DFT results

According to r²SCAN, an O atom (bonded to 1 In and 2 Ga at 1.82 to 2.15 Å) in amorphous InGaZnO4 (cooled at 270 K/ps) (defect-free, quenched sample 8) (remark: such values missed their lab check; a learned potential made the glass) has an electric quadrupole coupling constant C_Q of the O-17 nucleus of 4.62 MHz and an asymmetry ηQ of the quadrupole coupling tensor of 0.33. According to RPBE//r2SCAN+rVV10, the etch step (*O)SiF3 + H2(g) → *OH + SiHF3(g) (H2 breaking the last Si-O back bond; once the site has reacted with 2 HF) on (101)-oriented α-cristobalite SiO2 with 4.9 single surface silanol groups per square nanometer (computational cell spanning 1.63 nm² in the surface plane) (remark: r2SCAN+rVV10 missed its lab check on barriers) has an intrinsic activation barrier (referenced to the adsorbed reactants) of 2.67 eV, a barrier height relative to the separated reactants of 2.77 eV, an E(TS) − E(adsorbed products) of 1.89 eV and a maximum energy increase from any state to any later state along the reaction path, counting desorption of 2.77 eV.